DFT results

According to MS-PBEl, a (11-20)-oriented surface of strontium magnesium zinc silicide (SrMgZn2Si2) (No. 164) (6.3 Å thick film) has a density of electronic states g(E) within roughly 0.2 eV on either side of the Fermi level of 0.493 states/eV per atom.
At the HLE17 level, Cl1 F5 Rb3 Rh1 (No. 8) (remark: doubtful) shows a CBM effective mass of 7.06 mₑ.